Mg2 N3 Nb1 (Cc) by DD-r²SCANH with spin-orbit coupling → excess of the least direct gap over the band gap by DD-r2SCANH 0.22 eV
zircon-type ScVO$_4$ by DD-r²SCANH → excess of the least direct gap over the band gap by DD-r2SCANH 0.00 eV
Cs2 Cu2 Se1 Te7 (P2$_1$) by DD-r²SCANH with spin-orbit coupling → excess of the least direct gap over the band gap by DD-r2SCANH 0.00 eV
SrZrO3 (C2/c) by DD-r²SCANH with spin-orbit coupling → excess of the least direct gap over the band gap by DD-r2SCANH 0.00 eV
Ba1 C1 O3 (P$\bar{6}$2m) by DD-r²SCANH with spin-orbit coupling → excess of the least direct gap over the band gap by DD-r2SCANH 0.06 eV
ramsdellite TiO$_2$ (Pnma) by DD-r²SCANH → excess of the least direct gap over the band gap by DD-r2SCANH 0.14 eV
CsGa3Te8Cl12 (P1) by DD-r²SCANH with spin-orbit coupling → excess of the least direct gap over the band gap by DD-r2SCANH 0.00 eV
BaC2 (Cmmm) by DD-r²SCANH with spin-orbit coupling → excess of the least direct gap over the band gap by DD-r2SCANH 0.84 eV
Bi2 O3 (R3) by DD-r²SCANH with spin-orbit coupling → excess of the least direct gap over the band gap by DD-r2SCANH 0.00 eV
Al2 O7 Si2 (C2/m) by DD-r²SCANH → excess of the least direct gap over the band gap by DD-r2SCANH 0.00 eV
Ba1 Bi1 Cs1 (F$\bar{4}$3m) by DD-r²SCANH with spin-orbit coupling → excess of the least direct gap over the band gap by DD-r2SCANH 0.47 eV
K7P3 (P63/mmc) by DD-r²SCANH → excess of the least direct gap over the band gap by DD-r2SCANH 0.00 eV